DFT results

Crystal & Case & Functional & Remark & ⁷¹Ga C_Q [MHz] \\
\hline
underdense amorphous InGaZnO4 of density 4.75 g/cm³ & Ga atom (bonded to 4 O; 3.21 Å from the defect) at interstitial H (charge +1; as a hydroxyl; nearest metals In at 2.5 Å, In at 2.6 Å, In at 2.7 Å, Zn at 2.9 Å and Ga at 3.2 Å) & HSE06 on r²SCAN geometries & such values missed their lab check; a learned potential made the glass & -12.9 \\